compound  symmetry  functional  remark  result
Pd₈AuGa₂  C2/m  r²SCAN  -  electrons per atom (filled shells, Ga 4p) 2.0; band centre from the Fermi level (filled shells, Ga 4p) -3.98 eV
TlMn(CO3)2  P-1  r²SCAN+U shifted to the HSE06 gap  -  computed onset above band gap 0.06 eV; onset of direct absorption at 10 per μm 3.28 eV; direct absorption at 589 nm 0.00 per μm; efficiency of an ideal solar cell 0.5 μm thick by direct absorption 6.2 %
NaTl₂AsI₆  R3  r²SCAN+rVV10  -  volume 38.5 Å³/atom
PuAl₄  Imma  r²SCAN  metallic, and in good metals electrons carry most of the heat  bulk over shear modulus 1.32; longitudinal sound speed 5.03 km/s; transverse sound speed 3.09 km/s; mean sound speed 3.41 km/s; Debye temperature 382 K; minimum lattice thermal conductivity 0.88 W/(m K)
K2Hg2PtCl8  C2/m  r²SCAN+rVV10  -  electron effective mass 0.84 m_e
Rb₃NpPu₂Se₆  C2/m  r²SCAN+rVV10  -  energy above hull 0.0 meV/atom; cohesive energy 4.40 eV/atom; density 6.32 g/cm³
SmCr₄Al₈  I4/mmm  r²SCAN  -  formation energy -0.31 eV/atom
Ti₄VZn₅  Pmmm  r²SCAN  metallic, and in good metals electrons carry most of the heat  bulk over shear modulus 1.71; longitudinal sound speed 5.72 km/s; transverse sound speed 3.27 km/s; mean sound speed 3.64 km/s; Debye temperature 439 K; minimum lattice thermal conductivity 1.1 W/(m K)
Pd₁₂Au₃In  P4/mmm  r²SCAN  -  field gradient Vzz (In) -1.60 ×10²¹ V/m²; field gradient's asymmetry (In) 0.00; quadrupole coupling size (In) 29.8 MHz; highest NQR line (In) 4.97 MHz
Ca₄Co₂NiC₅  C2/m  r²SCAN  -  mean Bader basin volume (Ca) 13.7 Å³; mean Bader basin volume (Co) 19.1 Å³; mean Bader basin volume (Ni) 18.5 Å³; mean Bader basin volume (C) 14.9 Å³
La4C5  Pbam  r²SCAN  -  nearest neighbours (C–C) 1.31 Å; nearest neighbours (La–C) 2.59 Å
Mg₃Ti₂VN₆  P1̄  r²SCAN  -  electron density of states mass 3.8 m_e; effective density of conduction states at 300 K 1.9e+20 per cm³; distance to the next conduction band of its spin 0.06 eV; hole mass 1.8 m_e; hole density of states mass 5.6 m_e; effective density of valence states at 300 K 3.4e+20 per cm³
RbUTiO₅  C2/c  r²SCAN+U  -  electron effective mass 5.10 m_e
SrMgAu₂Al₂  P3̄m1  r²SCAN  -  absorption of a small sphere in water (400 to 700 nm) 18 μm²/μm³; absorption of a small sphere in water (700 to 1350 nm) 3.4 μm²/μm³
KMgAlCl6  P-31c  r²SCAN+rVV10  -  distance to the next valence band 0.00 eV
CaLa3Co2O8  Cm  r²SCAN+U  -  nearest neighbours (Co–O) 1.88 Å; nearest neighbours (La–O) 2.29 Å; nearest neighbours (Ca–O) 2.36 Å
RbNaHfBr₆  P3̄1c  r²SCAN+rVV10  -  hole mass (in the ab plane) 19 m_e; hole mass (along c) 11 m_e
Y3IrSn  Cmcm  r²SCAN  -  wavelength (dip in reflectance) 420 nm; reflectance (dip in reflectance) 40 %
ScCu₄Ga₂  R3̄m  r²SCAN  -  permittivity at 633 nm (ε1) -12; permittivity at 633 nm (ε2) 8.6
AgSnIrS₃  Cmcm  r²SCAN  -  interband ε2 (0.5 eV) 8.2; interband ε2 (0.75 eV) 11; interband ε2 (1 eV) 3.2; interband ε2 (1.25 eV) 3.2; interband ε2 (1.5 eV) 3.3; interband ε2 (2 eV) 6.7
Mg₃Fe₂O₇  Cmc2₁  HSE06  -  computed least direct gap 1.50 eV
La6Ir2TeSe3  C2/m  r²SCAN+rVV10  -  mean Bader charge (La) 1.56 e; mean Bader charge (Ir) -1.97 e; mean Bader charge (Te) -1.29 e; mean Bader charge (Se) -1.37 e
Sc₆C₂Se₃S  C2/m  r²SCAN  -  volume 17.2 Å³/atom
Rb2Li2CoO4  P-1  HSE06  -  computed least direct gap 3.25 eV
MgPuN₂  C2/m  r²SCAN shifted to the HSE06 gap  -  computed onset above band gap 0.05 eV; onset of direct absorption at 10 per μm 2.25 eV; direct absorption at 589 nm 7.9 per μm; efficiency of an ideal solar cell 0.5 μm thick by direct absorption 22.9 %
shandite-type Ni3Pb2Se2  R-3m  r²SCAN  -  bulk modulus 66 GPa
Hf₂ZrCo₄Si₄  Immm  r²SCAN  -  nearest neighbours (Co–Si) 2.32 Å; nearest neighbours (Hf–Si) 2.71 Å; nearest neighbours (Zr–Si) 2.72 Å
Ca₃Ag₂Sn₄  C2/m  r²SCAN  -  interband ε2 (3 eV) 16; interband ε2 (5 eV) 5.8
Pt₃GeSi₂  P2₁/m  r²SCAN  -  states at Fermi level with spin-orbit coupling 0.26 per eV per atom
ScTi₂  P6̄2m  r²SCAN  -  states at the Fermi level 0.69 per eV per atom
Mg14CdZnO16  Pmmm  r²SCAN  -  mean Bader basin volume (Mg) 4.5 Å³; mean Bader basin volume (Cd) 12.2 Å³; mean Bader basin volume (Zn) 8.3 Å³; mean Bader basin volume (O) 14.0 Å³
Rb₂TbGaSi₄O₁₂  C2/c  r²SCAN  -  electron effective mass 0.54 m_e